DFT results

Q: What does DD-PBE0 on HSE06 geometries give for Zr on Hf's site next to interstitial N in monoclinic HfO2 in P21/c (charge 0, spin 1/2, about C1 symmetry, nucleus: Hf with 7 O at 2.07 to 2.29 Å and 1 N at 2.21 Å, 2.21 Å from the atom with the most spin) (remark: this charge is never the stable one; the isotropic part lacks core polarization)?
A: The Hf-177 isotropic HFCC is -11.7 MHz and the ¹⁷⁷Hf anisotropic hyperfine parameter b (A∥ = a + 2b) is -0.20 MHz.